Computed values

Q: What does r²SCAN give for RbMn4O8 in C2/m?
A: The site magnetic moment (max.) is 2.72 μB, the μ_0M is 0.00 T, the absolute spin polarisation at the Fermi level is 0.00 % and the lowest energy among non-FM spin configurations, referenced to FM is -9 meV per magnetic atom.

Q: What does r²SCAN give for GdIrCu in Imma (remark: the magnetic order is undecided)?
A: The site magnetic moment (max.) is 7.10 μB, the μ_0M is 1.62 T, the absolute spin polarisation at the Fermi level is 20 % and the lowest energy among non-FM spin configurations, referenced to FM is 2 meV per magnetic atom.

Q: What does r²SCAN give for CePtGe2 in Immm?
A: The site magnetic moment (max.) is 1.04 μB, the μ_0M is 0.04 T, the absolute spin polarisation at the Fermi level is 5 % and the lowest energy among non-FM spin configurations, referenced to FM is -29 meV per magnetic atom.

Q: What does r2SCAN+U give for Ga7Ti8VF48 in P-1 (remark: the magnetic order is undecided)?
A: The site magnetic moment (max.) is 1.58 μB, the μ_0M is 0.14 T and the lowest energy among non-FM spin configurations, referenced to FM is 0.0 meV per magnetic atom.

Task: estimate the r2SCAN+U result for NiGeO2 in P21/c.
Answer: site magnetic moment (max.) 1.66 μB, μ_0M 0.00 T and lowest energy among non-FM spin configurations, referenced to FM -1 meV per magnetic atom

Task: estimate the r2SCANh result for Sr8Hf7WN16 in C2/m.
Answer: site magnetic moment (max.) 0.37 μB and μ_0M 0.02 T

Q: What does r²SCAN give for Ti3VMo in C2/m?
A: The site magnetic moment (max.) is 1.37 μB, the μ_0M is 0.00 T, the absolute spin polarisation at the Fermi level is 0.00 % and the lowest energy among non-FM spin configurations, referenced to FM is -39 meV per magnetic atom.

Q: What does r²SCAN give for CeRh2As2 in P4/nmm?
A: The site magnetic moment (max.) is 0.90 μB, the μ_0M is 0.05 T, the absolute spin polarisation at the Fermi level is 8 % and the lowest energy among non-FM spin configurations, referenced to FM is -13 meV per magnetic atom.

Task: estimate the r2SCAN+rVV10 result for HfNbO4 in I41md.
Answer: site magnetic moment (max.) 0.45 μB, μ_0M 0.00 T and lowest energy among non-FM spin configurations, referenced to FM -11 meV per magnetic atom

Task: estimate the r²SCAN result for Sr4IrO6 in R-3c (remark: the magnetic order is undecided).
Answer: site magnetic moment (max.) 0.47 μB, μ_0M 0.07 T and lowest energy among non-FM spin configurations, referenced to FM 0.0 meV per magnetic atom

Task: estimate the r²SCAN result for Co23Rh24InAs24 in Pm (remark: the magnetic order is undecided).
Answer: site magnetic moment (max.) 1.29 μB, μ_0M 0.20 T, absolute spin polarisation at the Fermi level 42 % and lowest energy among non-FM spin configurations, referenced to FM 3 meV per magnetic atom

Task: estimate the r²SCAN result for Pr3Ni4Ga4 in I-43m (remark: 4f moments left out).
Answer: site magnetic moment (max.) 0.26 μB, μ_0M 0.08 T, absolute spin polarisation at the Fermi level 57 % and lowest energy among non-FM spin configurations, referenced to FM 11 meV per magnetic atom